First-principles data

Task: estimate the r2SCAN+rVV10 result for the band of the C-O stretch of CO bonded to Mo (the 2nd highest in wavenumber of 3 such; one mode per cell) at the reacting site after the step Mo(CO)6 → Mo(CO)5* + CO* on adsorbate-free W(110) (1.1 nm² cell) (remark: such values missed their lab check in r2SCAN+rVV10; the product may have lower forms).
Answer: harmonic frequency 2066 cm^-1

Task: estimate the RPBE at r2SCAN's lattice result for Li on Zn's site next to Li on Zn's site in zinc-blende ZnSe (space group F-43m) (charge 0, Cs symmetry, local vibrational mode: the 3rd highest of 4).
Answer: harmonic mode frequency ω (64-site supercell, Brillouin zone sampled at one point) 433 cm^-1

Q: What does rev-vdW-DF2 give for the band of the antisymmetric C-H stretch of CH3 bonded to C (12 modes per cell) at the reacting site after the step N-H* + Mo(NtBu)2(NMe2)2 → N-Mo(NtBu)2(NMe2)* + HNMe2 on β-Si3N4(0001) with 6.0 NH2 and 6.0 NH per nm² (1.5 nm² cell) (remark: such values missed their lab check in r2SCAN+rVV10; the product may have lower forms)?
A: The intensity-weighted mean harmonic frequency is 3014 cm^-1.

Q: What does rev-vdW-DF2 give for the band of the bend of SiH bonded to three Si (2 modes per cell) at the reacting site before the step Br* + H* → HBr(g) (at the two atoms of one dimer (Si-Br and Si-H)) on otherwise clean Si(001)-(2×1) surface (2.4 nm² cell)?
A: The intensity-weighted mean harmonic frequency is 593 cm^-1.

Task: estimate the rev-vdW-DF2 result for the band of the skeletal bend at C bonded to three C and Ru (mixed with the rock of CH3 bonded to C; the higher in wavenumber of 2 such; one mode per cell) at the reacting site after the step Ru(dmbd)(CO)3 → Ru(dmbd)(CO)2* + CO* (dmbd = 2,3-dimethylbutadiene) on adsorbate-free Al(111) (1.1 nm² cell) (remark: such values missed their lab check in r2SCAN+rVV10; the product may have lower forms).
Answer: harmonic frequency 579 cm^-1

Q: What does r2SCAN+rVV10 give for a loss peak (mostly the antisymmetric stretch of H bonded to Mo and Si) in the infrared difference spectrum (after less before, reacting groups only, field normal to the surface, 20 cm-1 line width) of the step Cl* + SiH3* → SiH3Cl (earlier: SiH3Cl dissociates at its bond to Cl) on adsorbate-free Mo(110) (1.1 nm² cell) (remark: such values missed their lab check in r2SCAN+rVV10; the product may have lower forms)?
A: The harmonic frequency is 1047 cm^-1.

Q: What does rev-vdW-DF2 give for the band of the antisymmetric C-H stretch of CH3 bonded to Al (2 modes per cell) at the reacting site before the step Cl* + AlMe2* → AlMe2Cl (earlier: AlMe2Cl monomer dissociates at its bond to Cl) on adsorbate-free Rh(111) (1.0 nm² cell) (remark: such values missed their lab check in r2SCAN+rVV10)?
A: The intensity-weighted mean harmonic frequency is 3018 cm^-1.

Q: What does PBEsol at r2SCAN's lattice give for B incorporated on the Ga sublattice next to a N vacancy in gallium mononitride (charge +1, C3v symmetry, local vibrational mode: the 3rd highest of 5, mostly of atoms other than the defect's B, 2-fold degenerate, in a phonon gap) (remark: its lab check passed, but had no case like this)?
A: The harmonic vibrational frequency is 468 cm^-1.

Q: What does PBEsol give for the band of the O-H stretch of hydrogen-bonded OH bonded to Ga and In (one mode per cell) at the reacting site before the step O-H* + O-SiMe2(NMe2)* → (O)2SiMe2* + HNMe2 (earlier: SiMe2(NMe2)2 binds at O-H and loses NMe2 as HNMe2) on amorphous InGaZnO4 surface carrying 6.9 × 10¹⁴ OH/cm² (1.2 nm² cell) (remark: such values missed their lab check in r2SCAN+rVV10; one small patch, and a learned potential made the glass)?
A: The harmonic frequency is 2142 cm^-1.

Q: What does RPBE at r2SCAN's lattice give for Al incorporated on the Zr sublattice next to C incorporated on the O sublattice in monoclinic zirconium(IV) oxide (space group P21/c) (charge +2, at a 3-fold site of O, C1 symmetry, local vibrational mode: the highest of 2, mainly a stretch of O-C) (remark: its lab check passed, but had no case like this)?
A: The harmonic vibrational frequency is 1181 cm^-1.

Task: estimate the r2SCAN+rVV10 result for the band of the bend of OH bonded to Si (the lower in wavenumber of 2 such; one mode per cell) at the reacting site after the step Mg-O-H* + Hf(NMe2)4 → Mg-O-Hf(NMe2)3* + HNMe2 (earlier: MgCp2 binds at O-H and loses Cp as CpH, then H2O replaces the grafted group's Cp with OH, releasing CpH) on (101) surface of α-cristobalite SiO2 with 4.9 Q³ silanols/nm² (1.6 nm² cell) (remark: such values missed their lab check in r2SCAN+rVV10; the product may have lower forms).
Answer: harmonic frequency 1010 cm^-1 and harmonic wavenumber with deuterium substituted for hydrogen 773 cm^-1

Task: estimate the rev-vdW-DF2 result for the band of the symmetric In-C stretch of CH3 bonded to In (one mode per cell) at the reacting site after the step InMe3 → InMe2* + Me* on ruthenium(0001) carrying a quarter monolayer of oxygen in hcp hollows, (2×2) (1.0 nm² cell) (remark: such values missed their lab check in r2SCAN+rVV10; the product may have lower forms).
Answer: harmonic frequency 456 cm^-1

Task: estimate the RPBE at r2SCAN's lattice result for N incorporated on the O sublattice next to W incorporated on the In sublattice in cubic diindium trioxide (charge +2, C1 symmetry, local vibrational mode: the highest of 6, mainly a stretch of W-N) (remark: its lab check passed, but had no case like this).
Answer: harmonic vibrational frequency 906 cm^-1

Q: What does PBEsol give for the band of the Hf-O stretch of OH bonded to Hf (one mode per cell) at the reacting site before the step O-H* + O-Hf(OH)3* → (O)2Hf(OH)2* + H2O (earlier: HfCl4 binds at O-H and loses Cl as HCl, then H2O replaces the grafted group's Cl with OH, releasing HCl (three times)) on OH-covered monoclinic HfO2(-111) (2.3 terminal OH nm⁻², 2.3 bridging OH nm⁻²) (1.3 nm² cell) (remark: such values missed their lab check in r2SCAN+rVV10)?
A: The harmonic frequency is 698 cm^-1.

Q: What does r2SCAN+rVV10 give for the band of the Ge-S stretch of SH bonded to Ge (4 modes per cell) on (SH + H)/Ge(100)-(2×1) with one pair on every dimer and all pairs oriented alike along the row (1.3 nm² cell)?
A: The intensity-weighted mean harmonic frequency is 382 cm^-1 and the harmonic wavenumber with deuterium substituted for hydrogen is 373 cm^-1.

Task: estimate the r2SCAN result for B incorporated on the Mg sublattice next to Ti incorporated on the Mg sublattice in magnesium monoxide (charge +3, Cs symmetry, local vibrational mode: the highest of 4) (remark: its lab check passed, but had no case like this).
Answer: harmonic vibrational frequency 1160 cm^-1 and harmonic local-mode frequency with boron-10 substituted for the defect's boron-11 atom 1202 cm^-1

Q: What does rev-vdW-DF2 give for the band of the bend of OH bonded to Si (mixed with the Si-O stretch of OH bonded to Si; motion of the slab's own bonds; one mode per cell) at the reacting site after the step O-H* + Hf(NMe2)4 → O-Hf(NMe2)3* + HNMe2 on Si0.5Ge0.5(100) with each dimer bearing OH at its Si end and H at its Ge end, on alternating sides from dimer to dimer along the row (1.2 nm² cell) (remark: one random arrangement of the alloy; the product may have lower forms)?
A: The harmonic frequency is 859 cm^-1.

Q: What does r2SCAN+rVV10 give for a loss peak (mostly the antisymmetric C-H stretch of CH3 bonded to Si) in the infrared difference spectrum (after less before, reacting groups only, field normal to the surface, 20 cm-1 line width) of the step O-SiMe3* + ZnEt2 → O-ZnEt* + SiMe3Et (earlier: SiMe3(NMe2) binds at O-H and loses NMe2 as HNMe2) on hydroxylated α-Al2O3(0001), with 15.3 bridging OH per nm² (1.4 nm² cell) (remark: such values missed their lab check in r2SCAN+rVV10; the product may have lower forms)?
A: The harmonic frequency is 3081 cm^-1.

Q: What does PBEsol give for the band of the skeletal bend at N bonded to two C and two Cu (mixed with the antisymmetric Cu-N stretch of N bonded to two C and two Cu; the lower in wavenumber of 2 such; one mode per cell) at the reacting site after the step SiMe3(NMe2) → SiMe3* + NMe2* on bare Cu(111) (0.9 nm² cell) (remark: such values missed their lab check in r2SCAN+rVV10; the product may have lower forms)?
A: The harmonic frequency is 364 cm^-1.

Task: estimate the r2SCAN result for Li incorporated on the Zn sublattice next to Si incorporated on the Zn sublattice in zinc monoxide (charge +1, Cs symmetry, local vibrational mode: the 8th highest of 8 found about its light atoms, in a phonon gap) (remark: its lab check passed, but had no case like this; further local modes may be missing).
Answer: harmonic vibrational frequency 289 cm^-1, harmonic wavenumber for ²⁸Si → ³⁰Si isotopic substitution at the Si atom of the defect 289 cm^-1 and harmonic frequency with ⁶Li replacing ⁷Li at the defect's Li site 291 cm^-1

Q: What does r2SCAN give for a vacancy of Te next to interstitial H in ZnTe (space group F-43m) (charge +1, C2v symmetry, local vibrational mode: the highest of 4 found about its light atoms, an asymmetric Zn-H-Zn stretch) (remark: rough, as the stretch pulls hard on its neighbours)?
A: The harmonic vibrational frequency is 1088 cm^-1, the harmonic mode frequency ω (64-site supercell, Brillouin zone sampled at one point) is 1079 cm^-1 and the harmonic frequency with the defect's H replaced by D is 771 cm^-1.

Q: What does HSE06 at r2SCAN's lattice give for a substitutional Al atom next to a substitutional O atom in cubic diamond (carbon) (charge -2, C1 symmetry, local vibrational mode: the only one, mainly a stretch of C-O)?
A: The harmonic vibrational frequency is 1575 cm^-1.

Task: estimate the rev-vdW-DF2 result for the band of the antisymmetric deformation of CH3 bonded to N (12 modes per cell) at the reacting site after the step O-H* + Hf(NMe2)4 → O-Hf(NMe2)3* + HNMe2 on AlN(10-10) passivated with one OH group on every outermost Al and one H atom on every outermost N (0.9 nm² cell) (remark: the product may have lower forms).
Answer: intensity-weighted mean harmonic frequency 1436 cm^-1

Task: estimate the PBEsol at r2SCAN's lattice result for a Si-on-C antisite defect next to Ti incorporated on the Si sublattice in 4H-carborundum (space group P63mc) (4H polytype, charge +3, Cs symmetry, local vibrational mode: the highest of 6, in a phonon gap) (remark: its lab check passed, but had no case like this; the ground state's spin is unsure).
Answer: harmonic vibrational frequency 716 cm^-1